Calculations on vanadium on the C site in 4H-silicon carbide (P63mc, #186) (4H polytype, quasi-cubic C site, neutral charge state with 3 unpaired electrons, V relaxed off-site into an interstitial–vacancy-like pair, defect concentration 1 × 10²⁰ cm⁻³) with HSE06 (partly with r2SCAN force constants) + T-matrix and Boltzmann transport (remark: the same calculation in r2SCAN missed its lab check; leaves out scattering by the defect's spin or reorientation; from a small supercell, whose images affect the defect strongly) yield a 300 K lattice thermal conductivity k_⊥c of 188 W/m·K and a κ_L ∥ c at 300 K of 174 W/m·K.